Simulation summary

- cubic hafnium nitride Hf4N [No. 221], under uniaxial strain of -2.25% in the [001] direction, other dimensions fixed: DFT-r2SCAN (remark: without LO-TO splitting) top zone-centre optical mode 535 cm⁻¹
- triclinic lutetium scandium sulfide Lu3ScS8 [No. 1]: DFT-PBEsol (remark: without LO-TO splitting) top zone-centre optical mode 510 cm⁻¹